DFT results

| Compound | Space group | Case | Method | Remark | Conduction-band effective mass [m0] |
|---|---|---|---|---|---|
| Cu2AlGaO4 | P-3m1 | - | WC | - | 0.52 |
| berlinite aluminum orthophosphate | - | at 15 gigapascals | DFT (PBE) | - | 0.47 |
| TiHf$_2$S$_3$Se$_3$ | P3m1 | - | GLLB-SC | - | 0.81 |
| Hf3SnO8 | P-4m2 | - | r2SCAN meta-GGA | - | 0.47 |
| AlGaInN$_3$ | Cm | - | DFT-LDA | - | 0.16 |
| ordered Sn$_{0.75}$Si$_{0.25}$C | P$\bar{4}$3m | - | DFT (PBEsol) | - | 0.55 |
| Ti$_2$HfPb$_3$O$_9$ | Cmmm | - | revPBE | doubtful | 0.78 |
| ordered GaSe$_{0.5}$S$_{0.5}$ | P$\bar{6}$m2 | - | optB88-vdW | - | 0.15 |
| Ca$_3$AsPO$_8$ | R3m | +1% axial strain in the [11$\bar{2}$0] direction | DFT (PBEsol) | - | 0.51 |
| ordered Sc$_{0.8}$In$_{0.2}$N | R$\bar{3}$m | - | optB86b-vdW | - | 0.38 |
| ZrHfPb$_2$O$_6$ | P4/mmm | - | DFT (PBEsol) | doubtful | 0.26 |
| Sc2InAlN4 | P2/m | +1.5% uniaxial strain along [001] | DFT-LDA | - | 0.50 |
| Na6SnWO8 | P2 | - | DFT (PBEsol) | doubtful | 0.96 |
| Li2TaNbO6 | P4/mmm | - | DFT (PBEsol) | doubtful | 0.40 |
| Hg$_4$PbS$_5$ | Imm2 | +2% (100) biaxial strain | DFT-LDA | - | 0.41 |
| Ga$_3$YSc$_2$N$_6$ | Cm | - | DFT (PBE) | - | 0.18 |
| MoWSeSTe$_2$ | P3m1 | - | GLLB-SC | doubtful | 0.86 |
| SnTiSi$_2$O$_8$ | Immm | using the SnGeSi$_2$O$_8$ cell parameters | DFT (PBE) | doubtful | 1.66 |
| hexagonal yttrium(III) oxide | P$\bar{3}$m1 | - | PBE+SOC | - | 0.80 |
| ordered In$_{0.4}$Ga$_{0.6}$P | R3m | (0001) biaxial strain, ε$_∥$ = -2.25%, ε$_⊥$ = 0 | DFT (PBEsol) | - | 0.10 |
| HgSnS$_2$ | R3m | - | DFT (PBE) | - | 0.25 |
| Li6MgF8 | Fm-3m | +2% biaxial strain in the (110) plane | PBEsol+D3 | - | 0.71 |
| SrPbHf2O6 | P4/nbm | - | mBJ | doubtful | 0.80 |
| GeSb2S2Te2 | R3m | +3% biaxial strain in the (0001) plane | rVV10 | - | 0.42 |